With B3LYP-D4/C-PCM, we obtain for the ZrF3-NH2 cluster (model of an oxidised zirconium nitride surface) at the second transition state of aqueous Zr-N cleavage by HCl (3 further explicit waters, etchant at 1 mol/L, its parts already together, a path on which the metal first binds the new group; at this point: Zr-N breaks and H transfer) a Zr-N distance (bond to the leaving group) of 3.068 Å and a magnitude of the imaginary frequency of 173 cm-1. Calculations on the transition state of the gas-phase ligand exchange Zr(N(CH3)2)4 + Si2H6 → ZrH(N(CH3)2)3 + CH3N(CH3)SiH2SiH3 (singlet path) with ωB97X-D3(BJ) yield a Zr-N distance (breaking bond) of 2.25 Å, a Zr-N Mayer bond order (breaking bond) of 0.42, a Si-H distance (breaking bond) of 1.58 Å, a Si-H Mayer bond order (breaking bond) of 0.64, a Zr-H distance (forming bond) of 2.19 Å and a Zr-H Mayer bond order (forming bond) of 0.26. With ωB97X-D3(BJ), we obtain for the reaction of Zr(NH2)3Cl with NH3 to form Zr(NH2)4 and HCl in the gas phase a Zr-N distance (new bond in the first product) of 2.05 Å, a Zr-N Mayer bond order (new bond in the first product) of 0.96, a Hirshfeld charge on the Zr in the first product of 0.77 e, a H-Cl distance (new bond in the second product) of 1.28 Å and a H-Cl Mayer bond order (new bond in the second product) of 0.99.